hybrid DFT (HSE06) gives a ruthenium substitutional on indium in indium(III) phosphide (charge state +1) (remark: from a small supercell, whose images affect the defect strongly) an on-site force constant of Ru (in any direction) of 17.2 eV/Å².
DFT-PBEsol predicts that a ruthenium substitutional on germanium in zincblende Ge<sub>0.5</sub>Si<sub>0.5</sub> (space group F-43m, #216) (ordered structure, neutral charge state) (remark: from a small supercell, whose images affect the defect strongly) has an on-site force constant of Ru (in any direction) of 17.6 eV/Å².
hybrid DFT (HSE06) predicts that a ruthenium substitutional on aluminum in aluminum nitride (charge state +1) (remark: from a small supercell, whose images affect the defect strongly) has an on-site force constant of Ru (softest direction) of 14.7 eV/Å², an on-site force constant of Ru (intermediate direction) of 27.4 eV/Å² and an on-site force constant of Ru (stiffest direction) of 27.4 eV/Å².